## LuTa3O9 (space group P21/m)
the study of doping limits (r2SCAN, against HSE06's band edges) results
n-type pinning energy below the CBM: 0.45 eV
Fermi-level limit for hole doping, measured upward from the top of the valence band: 2.21 eV

## Nb5Se2S2 (space group C2/m)
r2SCAN+rVV10 results
theoretical density: 7.10 g/cm³
decomposition energy ΔE_d (compound minus competing phases): 11 meV atom⁻¹
cohesive energy of the solid: 5.98 eV atom⁻¹
density of states at the Fermi level: 0.50 per eV per atom

## BiO(NO3) (space group Aem2)
r2SCAN+D4 results
bulk modulus K: 35 GPa

## Co6Si2B(11-21) surface (space group P-62m)
RPBE results
non-dissociative H2O adsorption energy with the RPBE functional: -0.36 eV

## Mg4Sb2O9 (space group P-3c1)
r2SCAN+rVV10 results
formation energy from the elements: -2.4 eV atom⁻¹

## ScRh3Si2 (space group P6/mmm)
r²SCAN results
net spin moment: 0.0 Bohr magnetons per atom

## Ir2Pt (space group P-3m1)
RPA on RPBE's orbitals, for r2SCAN+rVV10's lowest face results
surface formation energy calculated within the random-phase approximation (RPA): 2.24 J m-2

## Sc4O4Te3 (space group Amm2)
r2SCAN+rVV10 results
formation energy from the elements: -2.6 eV atom⁻¹

## Y2Pd4Zn3 (space group Cmce)
r²SCAN results
net spin moment: 0.0 Bohr magnetons per atom

## Bi12Sc11AlO48 (space group C2)
r2SCANh results
net spin moment: 0.0 Bohr magnetons per atom

## CdSn2As2 (space group R-3m)
r2SCAN+rVV10 results
elongation of the Wulff polyhedron: 1
flatness of the equilibrium crystal shape: 1.22
fraction of the Wulff shape covered by the predominant {hkl} family: 28 %
area-weighted mean surface energy from the Wulff construction: 0.599 J m-2
5 nm particle formation energy: 0.011 eV atom⁻¹
sphericity of the Wulff shape: 0.94

## MgCu2Ge2(112) surface (space group I4/mmm)
r²SCAN results
surface energy σ: 0.8 J m-2